First-principles data

With r²SCAN-D4//rev-vdW-DF2, we obtain for solid In(C9H15O2)3 (C9H15O2 has SMILES CCCCC(C(C)=O)=C(C)[O-]) (molecular crystal, P$\bar{1}$ symmetry, primitive-cell Z = 2, hypothetical structure with the Co analogue as template) (remark: the same calculation in rev-vdW-DF2 missed its lab check on differences between like compounds) a sublimation energy at 0 K without ZPE of 174.1 kJ/mol, a subl. enthalpy (298 K, ΔE$_{static}$ − 2RT approximation) of 169.2 kJ/mol and a van der Waals (D4) contribution to the static-lattice sublimation energy of 109.1 kJ/mol.
Calculations on solid In(C8H13O3)3 (C8H13O3 has SMILES CC([O-])=CC(=O)OC(C)(C)C) (molecular crystal, P21/c symmetry, primitive-cell Z = 4, hypothetical structure with the Fe analogue as template) with rev-vdW-DF2 (remark: this method missed its lab check on differences between like compounds; this functional's sublimation energies depend on the pseudopotentials) yield a sublimation energy at 0 K without ZPE of 163.3 kJ/mol, a subl. enthalpy (298 K, ΔE$_{static}$ − 2RT approximation) of 158.3 kJ/mol, an energy cost of breaking up the lattice into free molecules without geometry relaxation of 172.3 kJ/mol and a negative of the monomer deformation energy in the crystal (−E$_{def}$) of -9.0 kJ/mol.
Calculations on the sublimation 1/2 Mg2(hmds)2(C4H9)2(s) → MgC10H27NSi2(g) (C4H9 has SMILES [CH2-]CCC) (crystal of discrete molecules packed in C2/c, 2 f.u. in the primitive cell) with PBE0-D4//rev-vdW-DF2 (remark: the same calculation in rev-vdW-DF2 missed its lab check on differences between like compounds) yield a sublimation energy at 0 K without ZPE of 168.8 kJ/mol and a subl. enthalpy (298 K, ΔE$_{static}$ − 2RT approximation) of 163.8 kJ/mol.
With r²SCAN+rVV10//rev-vdW-DF2, we obtain for solid Os(C18H30)(cod) (C18H30 has SMILES CCc1c(CC)c(CC)c(CC)c(CC)c1CC) (molecular crystal, space group P-1, 2 formula units per primitive cell, hypothetical packing copied from the Ru analogue) (remark: the same calculation in rev-vdW-DF2 missed its lab check on differences between like compounds) a sublimation energy at 0 K without ZPE of 156.7 kJ/mol and a subl. enthalpy (298 K, ΔE$_{static}$ − 2RT approximation) of 151.8 kJ/mol.
With r²SCAN+rVV10//rev-vdW-DF2, we obtain for solid V(S2CNEt2)2O (crystal of discrete molecules packed in P21/c, 4 f.u. in the primitive cell) (remark: the same calculation in rev-vdW-DF2 missed its lab check on differences between like compounds) a sublimation energy at 0 K without ZPE of 177.5 kJ/mol and a subl. enthalpy (298 K, ΔE$_{static}$ − 2RT approximation) of 172.5 kJ/mol.
With PBE0-D4//rev-vdW-DF2, we obtain for Fe$_3$(CO)$_9$Te$_2$ (solid) (crystal of discrete molecules packed in P$\bar{1}$, 2 f.u. in the primitive cell) (remark: the same calculation in rev-vdW-DF2 missed its lab check on differences between like compounds) a sublimation energy at 0 K without ZPE of 133.3 kJ/mol, a sublimation enthalpy ΔH$_{sub}$ at 298 K of 129.1 kJ/mol and a van der Waals (D4) contribution to the static-lattice sublimation energy of 152.0 kJ/mol.
Calculations on the sublimation 1/2 Hf2(acac)2(OiPr)6(s) → HfC14H28O5(g) (molecular crystal, P$\bar{1}$, Z = 1 per primitive cell, hypothetical packing taken from the Zr analogue) with PBE0-D4//rev-vdW-DF2 (remark: the same calculation in rev-vdW-DF2 missed its lab check on differences between like compounds) yield a sublimation energy at 0 K without ZPE of 156.3 kJ/mol and a sublimation enthalpy ΔH$_{sub}$ at 298 K of 152.4 kJ/mol.
With rev-vdW-DF2, we obtain for solid C4ClF10Sb (SMILES FC(F)(F)[C](F)(F)[Sb]([Cl])[C](F)(F)C(F)(F)F) (crystal of discrete molecules packed in P21/c, 4 f.u. in the primitive cell) (remark: this method missed its lab check on differences between like compounds; the crystal's bond lengths may be wrong, to judge by measurements; this functional's sublimation energies depend on the pseudopotentials) a sublimation energy at 0 K without ZPE of 78.2 kJ/mol, a sublimation enthalpy ΔH$_{sub}$ at 298 K of 73.6 kJ/mol, an energy cost of breaking up the lattice into free molecules without geometry relaxation of 94.3 kJ/mol and a negative of the monomer deformation energy in the crystal (−E$_{def}$) of -16.2 kJ/mol.
With r²SCAN-D4//rev-vdW-DF2, we obtain for solid V(C9H18N)4 (C9H18N has SMILES CC(C)(C)C(=[N-])C(C)(C)C) (molecular crystal, space group Pnna, 4 formula units per primitive cell) (remark: the same calculation in rev-vdW-DF2 missed its lab check on differences between like compounds) a sublimation energy at 0 K without ZPE of 146.0 kJ/mol, a subl. enthalpy (298 K, ΔE$_{static}$ − 2RT approximation) of 141.1 kJ/mol and a van der Waals (D4) contribution to the static-lattice sublimation energy of 114.2 kJ/mol.
Calculations on solid Fe(C11H16O2)(CO)3 (C11H16O2 has SMILES CC(C)(C)C(=O)OC1=CC=CCC1) (crystal of discrete molecules packed in P21/c, 4 f.u. in the primitive cell) with r²SCAN+rVV10//rev-vdW-DF2 (remark: the same calculation in rev-vdW-DF2 missed its lab check on differences between like compounds) yield a sublimation energy at 0 K without ZPE of 119.8 kJ/mol and a subl. enthalpy (298 K, ΔE$_{static}$ − 2RT approximation) of 114.9 kJ/mol.
Calculations on the sublimation Au3(C5HF6N2)3(s) → Au3(C5HF6N2)3(g) (C5HF6N2 has SMILES FC(F)(F)c1cc(C(F)(F)F)[n-]n1) (crystal of discrete molecules packed in P$\bar{1}$, 2 f.u. in the primitive cell) with r²SCAN-D4//rev-vdW-DF2 (remark: the same calculation in rev-vdW-DF2 missed its lab check on differences between like compounds) yield a sublimation energy at 0 K without ZPE of 169.2 kJ/mol, a subl. enthalpy (298 K, ΔE$_{static}$ − 2RT approximation) of 164.3 kJ/mol and a van der Waals (D4) contribution to the static-lattice sublimation energy of 108.6 kJ/mol.
Calculations on the sublimation V2(OiPr)8(s) → V2(OiPr)8(g) (crystalline molecular solid, P$\bar{1}$ symmetry, primitive-cell Z = 1) with PBE0-D4//rev-vdW-DF2 (remark: the same calculation in rev-vdW-DF2 missed its lab check on differences between like compounds) yield a sublimation energy at 0 K without ZPE of 119.1 kJ/mol, a sublimation enthalpy ΔH$_{sub}$ at 298 K of 116.6 kJ/mol and a van der Waals (D4) contribution to the static-lattice sublimation energy of 142.7 kJ/mol.